Calculated properties

RPBE at r²SCAN's lattice run on wurtzite AlN, substitutional Be impurity at the Al site paired with a substitutional Ti impurity at the Al site, charge +1, Cs symmetry finished: average Be–N bond length over 2 bonds to the defect Be = 1.707 Å